First-principles data

PET-OMat-S (machine-learned potential) run on InAg₂CuBa (I4mm) finished: bulk modulus = 47 GPa
r2SCAN run on CdGaAsSe (R3m) finished: bulk modulus = 61 GPa
Hartree-Fock run on MgCa₃C₆ (Pm) finished: bulk modulus = 65 GPa
PBEsol run on Hf₂ScN₃ (P-3m1) finished: bulk modulus = 257 GPa